DFT results

Ca5Ag [C2/m]
functional: HSE
N(E) within ~0.2 eV of EF: 0.805 states/eV per atom

La3Pd4Zn4 [C2/m], Pt on the Pd site (next to 3 La and 6 Zn), site fraction 1/12
functional: OFR2
N(E) within ~0.4 eV of EF: 0.549 states/eV per atom

CaYPt2 [P4/mmm]
functional: HSE
calculated VBM–CBM gap: 0.00 eV

Sr3Hg2SnGe [C2/c]
functional: PET-MAD-S 1.6 (machine-learned potential)
volume: 31.2 Å³ per atom

HfIr6Ga5 [Immm], neutral Ir-on-Ga antisite (next to 6 Ga and 8 Ir), 24-atom cell
functional: r²SCAN
average outward breathing displacement of the defect's nearest neighbours: 0.005 Å
largest atomic shift in the host crystal: 0.220 Å

Ti8AlSb2 [C2/m], (110) facet, t_film = 11.8 Å
functional: HSE
remark: doubtful: it includes the strain energy of another functional's geometry
γ_surf: 1.92 J m-2

Sr3IrN3 [P63/m], (0001) facet, t_film = 5.2 Å
functional: GGA-PBEsol
γ_surf: 0.66 J m-2

GdRhSi [Pnma]
functional: GGA-PBEsol
a: 7.013 Å
lattice constant b: 4.278 Å
lattice parameter c: 7.067 Å
density: 9.030 g/cc
average distance from each atom to its closest neighbor: 2.597 Å
shortest interatomic distance: 2.429 Å

Na2CdSnO4 [P2/m], neutral Sn-on-Cd antisite, 32-atom supercell
functional: r²SCAN
average outward breathing displacement of the defect's nearest neighbours: -0.165 Å
largest atomic shift in the host crystal: 0.179 Å

Y2OIBr [C2/m]
functional: HSE06+D3(BJ)
calculated VBM–CBM gap: 0.48 eV

Ba3FeN3 [P63/m], O substituting for N, 1 in 12
functional: HSE
N(E) within ~0.4 eV of EF: 0.137 states/eV per atom
spin polarization near EF: 11.42 %
total spin magnetic moment of the cell: 1 μ_B
maximum site-projected spin moment: 2.464 μ_B

Mo2S3Te [P2/m], neutral S vacancy (site 1 of 3), 24-atom cell, from the pure elements
functional: r2SCAN+D3(BJ)
ΔEf: 3.71 eV

Al7PSb6 [I-4m2], neutral P-on-Al antisite (site 1 of 4), pure-element reservoirs, 28-atom supercell
functional: optB88-vdW
remark: doubtful: it includes the strain energy of another functional's geometry
ΔEf: 2.08 eV

In3Ga4P3As4 [R3m], neutral In-on-Ga antisite (site 4 of 4), pure-element reservoirs, 42-atom supercell
functional: PET-OMat-S (machine-learned potential)
ΔEf: 0.27 eV

CaPt2GeSi [P4/nmm], (100) surface, 6.4 Å film
functional: vdW-DF3-opt2
workfunction: 4.31 eV

Cu2VS4 [P-42m]
functional: rVV10
N(E) within ~0.2 eV of EF: 0.811 states/eV per atom
modulus of rigidity (Hill average): 11.42 GPa
E_VRH: 30.33 GPa
c11: 94.41 GPa
c12: 14.63 GPa
c13: 13.77 GPa

MgGa [P-6m2], (11-20) surface, 7.9 Å film
functional: vdW-DF2
N(E) within ~0.2 eV of EF: 0.418 states/eV per atom

Pt3NiO8 [R-3m], 2D form, number of layers: 1
functional: HSE
calculated minimum direct energy gap: 2.298 eV

ordered K2CuAs0.5Sb0.5 [Amm2]
functional: GGA-PBEsol
volume: 29.5 Å³ per atom

Sc4AsPSe2 [P2/m]
functional: DFT-LDA
remark: doubtful: it includes the strain energy of another functional's geometry
mixing energy relative to Sc2AsSe and Sc2PSe in the R-3m structure: 2.172 meV atom⁻¹

GaAlS3 [Cmc21], 2D form, layer count 2
functional: HSE06+D3
cleavage energy Ecl: 0.25 J m-2

Ca3Fe3Si2SbO14 [P321]
functional: GGA-PBEsol
remark: not the ground state
calculated maximum gap around the Fermi energy: 0.597 eV
calculated energy gap between occupied and unoccupied states: 0.597 eV

HfCoPt2 [I4/mmm]
functional: GGA-PBEsol
c12: 204.9 GPa
c13: 172.3 GPa
c33: 376.6 GPa
c44: 125.7 GPa
maximum site-projected spin moment: 1.403 μ_B
Poisson's ratio (Voigt–Reuss–Hill average): 0.300

Cs2SnBr4I2 [I4/mmm]
functional: PET-OMAD-S (machine-learned potential)
volume: 37.8 Å³ per atom